Calculated properties

formula; symmetry; system; functional; result
CuCd2InS4; I-42m; (110) surface; r²SCAN+rVV10; γ_surf 0.6 J/m²
beta-Si3N4; P63/m; -; G0W0@r²SCAN; theoretical minimum direct gap minus fundamental gap from G0W0, excluding exciton binding 0.23 eV
monoclinic Ag2 Mg1 S3 Se1 Si1; Cm, #8; -; DFT (r2SCAN); bulk modulus K 60 GPa
monoclinic copper germanium sulfide; -; -; DFT (r2SCAN); phonon thermal conductivity κph in the direction where it is highest, from the Boltzmann equation with r2SCAN at 300 K 6.39 W/mK
CaGeTe2; R-3m; -; hybrid DFT (HSE06); average volume per atom 30 Å^3/atom
PdTeI; P42/mmc; -; r²SCAN+rVV10; "density 6.79 g/cm³; decomposition energy (negative if stable) -36 meV atom⁻¹; cohesive energy 3.12 eV/atom; Fermi-level density of states 0.31 per eV per atom"
triclinic Ag1 Br2 Se6; P-1, #2; -; hybrid DFT (HSE06); "theoretical direct gap Eg^dir 0.99 eV; density 4.49 g/cm³; decomposition energy (negative if stable) 54 meV atom⁻¹"
MgMn3Cr8O16; P-4m2; -; r²SCAN+U; formation energy per atom -2.4 eV/atom
orthorhombic In1 Mg1 Sr3; Cmcm, #63; -; r²SCAN+rVV10; "modulus of elasticity in shear 15 GPa; elastic modulus 37 GPa"
orthorhombic Ca2 O3 Sc1; Immm, #71; (010) facet; r²SCAN+rVV10; workfunction 3.1 eV
hexagonal ordered Hf0.5Ti0.5B2; P6/mmm, #191; (11-24) facet; DFT (r2SCAN); workfunction 4.1 eV
hexagonal As1 C1 Zr2; P63/mmc, #194; (10-12) facet; DFT (r2SCAN); workfunction 3.3 eV